First-principles data

crystal & symmetry & theory & energy relative to the Pc structure [meV/atom] \\
\hline
ordered Hf$_{0.5}$Zr$_{0.5}$O$_{2}$ & Cmmm, No. 65 & PET-MAD-S 1.6 (machine-learned potential) & 34.38 \\